We ran HSE on KInO2 (P63/mmc, hexagonal) (biaxial ε_∥ = +1%, (11-20) plane) and found that its calculated smallest direct gap is 3.697 eV, its E(ε) − E(0) is 1.702 meV atom⁻¹ and its avg. in-plane stress (+ = tension) is 1.857 GPa.
When SrLuCo4Ge4 (Cmmm, orthorhombic) is calculated with PET-OMat-S (machine-learned potential), the transverse acoustic velocity v_T in polycrystalline form is 2.755 km s⁻¹ and the θ_D from elastic constants is 358.7 K.
We ran PET-OMAD-S (machine-learned potential) on famatinite-type Cu3AsSe4 (+0.8% strain applied along the [001] axis) and found that its lowest ω_opt(Γ) (< 0 if imaginary) is 59.64 cm⁻¹.
We ran GGA-PBEsol on MnFe2Si (Fm-3m, cubic) (+1.5% strain applied along the [001] axis) and found that its lowest ω_opt(Γ) (< 0 if imaginary) is 249.1 cm⁻¹.
We ran HSE on Ba3Lu2O7 (I4/mmm, tetragonal) (biaxial ε_∥ = -1%, (110) plane) and found that its N(E) within ~0.4 eV of E_F is 0.642 states/eV per atom, its E(ε) − E(0) is 1.862 meV atom⁻¹ and its avg. in-plane stress (+ = tension) is -1.852 GPa.
We ran evGW0@PBEsol on AlVO4 (aluminium vanadate) (F-43m, cubic) and found that its calculated VBM–CBM gap is 7.45 eV.
When Sc2MoGa5 (I4mm, tetragonal) is calculated with PET-OMat-S (machine-learned potential), the second-order elastic constant C44 is 25.34 GPa and the VRH Poisson's ratio is 0.355.
We ran GGA-PBEsol on MgPtCuTl (F-43m, cubic) and found that its N(E) within ~0.2 eV of E_F is 0.307 states/eV per atom, its mean magnitude of the group velocity on the Fermi surface is 10.83 10⁵ m/s, its second-order elastic constant C11 is 113.8 GPa, its second-order elastic constant C12 is 116.4 GPa and its second-order elastic constant C44 is 54.37 GPa.
When Al2InGa2As5 (Cm, monoclinic) ((010) plane strained biaxially by +2.4%, remaining dimensions unchanged) is calculated with TASK, the calculated smallest direct gap is 1.422 eV.
We ran r²SCAN on NaLi2Nb3O6 (Cm) and found that its formation energy per atom is -2.51 eV/atom.
When GaBNP (P3m1) (-3% biaxial strain in the (10-10) plane) is calculated with vdW-DF-cx, the calculated VBM–CBM gap is 0.48 eV.
We ran MS2 on Pt5Cd (P4/mmm, tetragonal) and found that its calculated VBM–CBM gap is 0.00 eV.
We ran r²SCAN on Al2Se5 (I4/m, tetragonal) (under uniaxial strain of +2% in the [100] direction, other dimensions fixed) and found that its lowest ω_opt(Γ) (< 0 if imaginary) is 79.94 cm⁻¹, its average electronic part of the relative permittivity is 8.000 and its mean long-wavelength refractive index is 2.828.
When MgBeSnPbP2As2 (P1, triclinic) is calculated with r²SCAN, the formation energy per atom is -0.25 eV/atom.
We ran rVV10 on AlCl3 (aluminium chloride) (R-3, rhombohedral) (1.5 GPa) (remark: without LO-TO splitting) and found that its top zone-centre optical mode is 427 cm⁻¹.
When ordered CdS0.4Se0.6 (R-3m, rhombohedral) is calculated with SevenNet-0 (machine-learned potential) (remark: without LO-TO splitting), the top zone-centre optical mode is 247 cm⁻¹.
We ran HSE on BaMgInSn2 (I-4m2, tetragonal) and found that its calculated VBM–CBM gap is 0.00 eV.
We ran r²SCAN on Ba4PBiO (I4mm, tetragonal) and found that its atomic volume is 35.2 A^3/atom.
When YPt2Al (R-3m, rhombohedral) is calculated with MS-B86bl, the N(E) within ~0.2 eV of E_F is 0.478 states/eV per atom and the mean magnitude of the group velocity on the Fermi surface is 6.381 10⁵ m/s.
When MgLaYAl (F-43m, cubic) is calculated with GGA-PBEsol, the second-order elastic constant C44 is 52.42 GPa, the VRH Poisson's ratio is 0.240, the v_L (polycrystal) is 4.576 km s⁻¹, the transverse acoustic velocity v_T in polycrystalline form is 2.676 km s⁻¹ and the θ_D from elastic constants is 298.2 K.
We ran GGA-PBEsol on NaCa2SbO (P4/mmm) and found that its directionally averaged hole effective mass (harmonic mean) is 0.139 m₀, its G_Hill is 44.99 GPa, its E_VRH is 106.8 GPa, its second-order elastic constant C11 is 116.4 GPa and its second-order elastic constant C12 is 36.93 GPa.
We ran PET-OMAD-S (machine-learned potential) on Sc2GaN3 (P3m1, trigonal) (remark: without LO-TO splitting) and found that its top zone-centre optical mode is 663 cm⁻¹.
When K2NaTlI4 (P2/m, monoclinic) is calculated with rVV10, the atomic volume is 41.1 A^3/atom.
When Ca2Pd2CoNiP4 (C222, orthorhombic) is calculated with BEEF-vdW, the formation energy per atom is -0.74 eV/atom.